Computed values

| Formula | Case | Theory | Remark | Result |
|---|---|---|---|---|
| SiH3* dissociation to SiH2* + H* at the (111) surface of rhodium | - | harmonic transition-state theory on RPBE//rev-vdW-DF2 | a bond is so stretched that an adsorbate may be little more than its pieces; no saddle, as the path falls straight to the products; a reactant or product has no intact minimum; further bonds break past the saddle | log10 of the reverse rate constant in s⁻¹ at 300 °C, per site at unit coverages 6.5 |
| BCl3 adsorbed on α-cristobalite SiO2(101) with 4.9 single silanols per nm² | coverage 0.61 per nm², intact | RPA@PBEsol//r²SCAN+rVV10 | not checked against measurements | energy of adsorption, negative when adsorption is favorable -0.52 eV |